{"compound": "the reaction AlI4* → AlI3* + I* on Al-terminated Al3Ta(110)", "method": "rev-vdW-DF2", "remark": "this method puts whole depositions too far uphill; a bond is so stretched that an adsorbate may be little more than its pieces", "reaction energy (each species adsorbed separately) [eV]": -0.70}
{"compound": "elementary reaction Al(N(CH₃)₂)3(ad) → Al(N(CH₃)₂)2(ad) + N(CH₃)₂(ad) on NiAl(110) (Al/Ni-terminated)", "method": "optB88-vdW//rev-vdW-DF2", "remark": "this method puts whole depositions too far uphill", "reaction energy (each species adsorbed separately) [eV]": 0.44}
{"compound": "reaction Mo(PhEt)* → Mo* + PhEt* on Mo(110) precovered with 8.0 O per nm²", "system": "1.12 nm² cell, PhEt: ethylbenzene", "method": "r²SCAN+rVV10//rev-vdW-DF2", "remark": "this method puts whole depositions too far uphill; the layer rearranges into a higher form than its reference, and a lower one may exist", "reaction energy (each species adsorbed separately) [eV]": 0.30}
{"compound": "the reaction Ru(CH3CH)* → Ru* + CH3CH* on Ru(10-11)", "method": "r²SCAN+rVV10//rev-vdW-DF2", "remark": "this method puts whole depositions too far uphill", "reaction energy (each species adsorbed separately) [eV]": -0.25}
{"compound": "hydroxylated monoclinic HfO₂(1̄11) slab with surface densities of 2.3 terminal OH, 2.3 bridging OH and 2.3 H₂O per nm²", "system": "etch step *Hf + *OH + HI(g) → *Hf-I + H2O(g) (HI turning OH into H2O), periodic surface cell, 1.31 nm² in area", "method": "HSE06-D3(BJ)//r²SCAN+rVV10", "remark": "not checked against measurements", "reaction energy (from the separated reactants to the separated products) [eV]": -0.79, "reaction energy (from the separated reactants to the adsorbed products, before desorption) [eV]": -1.86, "desorption energy of the gaseous product [eV]": 1.07}
{"compound": "wurtzite CoO(0001) with 5.7 bridging OH per nm² (a model of cobalt's native oxide)", "system": "reaction Ru(EtCp)2 → Ru(EtCp)* + EtCp* (Ru(EtCp)2 = bis(ethylcyclopentadienyl)ruthenium), 1.40 nm² cell", "method": "optB88-vdW//r²SCAN+rVV10", "remark": "not checked against measurements; this method nearly closes the oxide's gap", "reaction energy (from the separated reactants to the adsorbed products, with the surface annealed) [eV]": 0.42}
{"compound": "the reaction SiH2Br2* → SiHBr2* + H* on Si-terminated hexagonal MoSi2(10-11)", "method": "optB88-vdW//rev-vdW-DF2", "remark": "not checked against measurements; the surface itself rearranges", "reaction energy (each species adsorbed separately) [eV]": -0.72}
{"compound": "α-cristobalite SiO2(101) with 4.9 single silanols per nm²", "system": "reaction O-Hf(MeCp)2(OMe)* → O-HfH(MeCp)2* + H2C=O (β-hydride elimination; following O-H* + Hf(MeCp)2Me(OMe) → O-Hf(MeCp)2(OMe)* + CH4; the grafted Hf is bonded to one O of the surface), 1.63 nm² cell", "method": "HSE06-D3(BJ)//r²SCAN+rVV10", "remark": "not checked against measurements", "reaction energy (to the separated products) [eV]": 2.51, "reaction energy (to the adsorbed products, before desorption) [eV]": 2.28, "desorption energy of the gaseous product [eV]": 0.23}